Simulation summary

* fluorinated bixbyite Y2O3(111), with 3.1 bridging F per nm², O atom (in ClMoO2; bonded to Mo) of reacted MoO2Cl2 (split into ClMoO2 (on O and Y) and Cl (on Y)), coverage 0.52 per nm²: r2SCAN ΔSCF on r2SCAN+rVV10 geometries (remark: not checked against measurements; other products may be lower; less sure, as electrons probably drifted into a level that the hole pulls down) E_B(O 1s) − E_B(O 1s, O bonded to Mo in MoO2Cl2 gas) -2.11 eV, final-state term of ΔBE(O 1s) vs. gas-phase MoO2Cl2 (reference O bonded to Mo) -1.22 eV
* Ta30Si45C25 with an amorphous structure, melt-quenched, static structure: LDA + Kubo-Greenwood on PBEsol geometries (remark: the same calculation in r2SCAN missed its lab check on glasses; glasses richer in Si come out far too low; some light atoms bonded to each other; not fully relaxed; a learned potential made the glass) residual electrical resistivity 197 μΩ·cm
* a-GaZnO (Ga:Zn = 1:2), O atom (bonded to 4 Zn; 3.01 Å from the defect) at interstitial H (charge -1; as a hydroxyl; nearest metals Zn at 2.2 Å, Zn at 2.4 Å, Zn at 2.5 Å, Zn at 2.6 Å and Zn at 2.7 Å): LAK on r2SCAN geometries (remark: such values missed their lab check; a learned potential made the glass; metals trap two of the electrons, and in HSE06 such forms are almost never as stable as charge +1; includes a lasting rearrangement of the glass; the sign means little, as η is near 1) electric quadrupole coupling constant C_Q of the O-17 nucleus 1.82 MHz
* fluorinated m-HfO2(001), with 7.6 bridging F per nm², after adsorbing 3.8 HF per nm², removal of one surface atom as HfF4(g), 1.05 nm² supercell: rev-vdW-DF2//r2SCAN+rVV10 (remark: not checked against measurements; an upper bound; the starting surface has a lower form) removal energy of the most easily removed site found, with surface species providing any ligands 4.80 eV
* monoclinic ZrO2 (space group P21/c), Ga on Zr's site next to interstitial F, charge 0, on the O site with 3 Zr at 2.05 to 2.16 Å, atom: Ga with 5 O at 1.91 to 2.34 Å, part of the defect: PBEsol ΔSCF on r2SCAN geometries (remark: such values missed their lab check, which had only other elements) Ga 2p BE shift referenced to the gallium-on-zirconium defect with charge -1 0.36 eV
* (001) face of fluorinated anatase TiO2 (terminal F: 4.7 per nm²) after 1.6 O per nm² were each replaced by 2 F atoms, reaction O(surface) + F2(g) → 2 F(surface) + 1/2 O2(g), 1.28 nm² supercell: r2SCAN+rVV10 (remark: not checked against measurements; a rebuilt layer, which a real surface needn't reach) ΔE_r averaged over coverage from 0 to this value -4.69 eV
* a-GaZnO (Ga:Zn = 2:1), O atom (bonded to 1 Ga and 2 Zn; to 2 Ga and 2 Zn without the defect; 3.07 Å from the defect) at interstitial H (charge +1; as a hydroxyl; nearest metals Zn at 2.4 Å, Zn at 2.5 Å, Ga at 2.6 Å, Zn at 2.7 Å and Ga at 3.0 Å): r2SCAN (remark: not checked against measurements; a learned potential made the glass; includes a lasting rearrangement of the glass; without the cell's charged background, about 0.2 eV higher per unit of positive charge; with the core hole its sign may differ) initial-state O 1s core-level binding energy shift relative to the O average in the defect-free film -0.14 eV, initial-state chemical shift of the O 1s XPS binding energy from the same atom's defect-free value -0.07 eV
* α-cristobalite SiO2(101) with 4.9 single silanols per nm², band of the Si-O stretch of O bonded to Hf and Si (one mode per cell) at the reacting site after the step O-H* + HfCp(NMe2)3 → O-Hf(NMe2)3* + CpH, 1.6 nm² cell: rev-vdW-DF2 (remark: such values missed their lab check in r2SCAN+rVV10; the product may have lower forms) harmonic vibrational frequency 1040 cm-1
* NbN(100), initially unterminated, after 7.7 N/nm² were exchanged for 3 F each, removal of one surface atom as Nb(g), 0.78 nm² supercell: rev-vdW-DF2//r2SCAN+rVV10 (remark: not checked against measurements; a rebuilt layer, which a real surface needn't reach; an upper bound; its electronic state is in doubt; r2SCAN+rVV10's magnetism here may be an artefact; the slab may be too thin) removal energy of the most easily removed site found, with surface species providing any ligands 9.93 eV
* Zn-doped Σ13 (510)[001] symmetric tilt grain boundary of bcc Mo, sitting substitutionally on Mo positions, solute excess counted as 1.32 solute atoms per nm²: PBEsol + Landauer transport (remark: the same calculation in r2SCAN missed its lab check on pure metals' clean boundaries; may not be converged) additional specific resistance due to the solute 0.081 fΩ m², resistance-area product 0.641 fΩ m², ⟨R⟩, average electron reflection probability 44.9 %, Landauer conductance per unit area 0.7006 ×10¹⁵ S/m²
* a-InZnO (In:Zn = 1:2), O atom (neighbours Zn at 2.05 Å (which has 4 O), Zn at 2.07 Å (4 O), Zn at 2.07 Å (5 O), In at 2.16 Å (5 O)), non-defective cell, melt-quench realization 6: LAK ΔSCF on r2SCAN geometries (remark: not checked against measurements; a learned potential made the glass) O 1s XPS binding energy shift vs. the mean over O atoms in the defect-free film -0.26 eV
* an extra Cr atom in hydrogenated amorphous silicon carbonitride (SiCN:H) with 39% H, Fermi level at mid-gap: PBEsol on r2SCAN geometries (remark: not checked against measurements; the glass is a bond-switching model; no lower charge was tried) equilibrium charge state 0.00 e
* the Si vacancy on Mo/Si-terminated C11b MoSi2(110), ideal cut: RPBE (remark: not checked against measurements; this ideal face wouldn't be stable in equilibrium; may not be converged with the cell's size) E_f^eff at 300 °C (relative to stoichiometric bulk) 1.03 eV
* a single Ge adatom on bare MgO(100): r2SCAN+rVV10 (remark: not checked against measurements) adatom binding energy relative to the free atom (negative = bound) -1.807 eV
* substitutional zinc (Zn_Al) near the interface in an amorphous Al2O3-on-InGaZnO4 stack, both layers amorphous, within a-Al2O3, 0.4 Å beyond interface 2, first shell of 4 O: HSE06 (remark: one site in one model; this method missed its lab check) isotropic 17O hyperfine splitting constant of the atom bearing the most spin density, in the 0 charge state -78.7 MHz
* InAl3P4 (space group P-43m), Au on Al's site, an ordered alloy, with the pure elements as reservoirs: r2SCAN with HSE06 band edges (remark: not checked against measurements) formation energy (E_F = E_g/2) 2.89 eV, favored charge state for the Fermi level at the gap center -1 e